{"formula": "GaLiSi2O6 clinopyroxene", "sg": "C2/c, no. 15", "xc": "r2SCAN meta-GGA", "wavenumber of the highest-lying longitudinal polar phonon [cm-1]": 1194}